Calculated properties

Calculations on Co at the Σ17 (410)[001] symmetric tilt grain boundary in fcc Cu (one solute atom per 0.79 nm²) with r²SCAN (remark: not checked against measurements) yield an energy change on moving the solute from a substitutional site in bulk Cu to its most stable site on either fracture surface of 0.01 eV.